Simulation summary

1. δ-GaSe [P63mc], +1.2% axial strain in the [1-100] direction: rev-vdW-DF2 energy relative to the unstrained cell 0.837 meV/atom, uniaxial stress, positive in tension 0.975 GPa
2. Ru2GeSi [P21], +2.4% biaxial strain in the (010) plane, other dimensions held: r2SCAN+rVV10 energy relative to the unstrained cell 20.68 meV/atom, mean in-plane stress, positive in tension 9.485 GPa
3. CrRh2Pb [I4/mmm], +1% (001) biaxial strain: PET-OMat-S (machine-learned potential) energy relative to the unstrained cell 1.199 meV/atom, mean in-plane stress, positive in tension 1.153 GPa
4. GdY3Cu2O8 [Amm2], -1% axial strain in the [010] direction: CHGNet 0.3.0 (machine-learned potential) energy relative to the unstrained cell 1.034 meV/atom, uniaxial stress, positive in tension -2.620 GPa
5. Hf4ZrTi3O4 [Cm], +1.6% biaxial strain in the (010) plane: DFT (r2SCAN) (remark: doubtful) energy relative to the unstrained cell 8.304 meV/atom
6. Ir5CoAl4 [P4/mmm], -0.5% (001) biaxial strain: DFT (PBEsol) energy relative to the unstrained cell 0.610 meV/atom, mean in-plane stress, positive in tension -1.424 GPa
7. Hf5Cd4Al [P4/mmm], +1% biaxial strain in the (001) plane: HISS (remark: doubtful) energy relative to the unstrained cell 0.897 meV/atom
8. La3Cu [Pnma], +1.5% (001) biaxial strain: PET-MAD-S 1.6 (machine-learned potential) energy relative to the unstrained cell 1.943 meV/atom, mean in-plane stress, positive in tension 0.692 GPa